Formula & Functional & Reactant Zn-I distance to the leaving group [Å] & Total bond order to the leaving ligand (Wiberg-Mayer analysis) & Relaxed force constant of the cleaved bond, before cleavage [N/m] & Q$_{Bader}$(L), L = leaving ligand, reactant geometry [e] & Electronic dissociation energy to unrelaxed fragments [kJ mol⁻¹] \\
\hline
gas-phase reaction ZnI → Zn + I & PBE0-D3(BJ) & 2.491 & 0.60 & 120 & -0.42 & 145 \\